At the PBEsol level, ZnMg2O3 (space group P-3m1, No. 164) (remark: without LO-TO splitting) shows a highest optical phonon frequency at Γ of 615 cm⁻¹.